DFT results

With PBEsol, we obtain for CaGdSeS (P4mm, no. 99) (remark: not the ground state) a bulk modulus B of 70 GPa.
With HSE06+D3(BJ), we obtain for Ba2TeSeS2 (Pm) a computed energy gap of 1.02 eV.
With PBEsol, we obtain for Hg3ZnTe4 (Amm2) a volume of 32.9 Å^3/atom.
Calculations on La2CCl2 (P-3m1, no. 164) (at the lattice parameters of Gd2CCl2) with TASK yield a computed energy gap of 0.86 eV.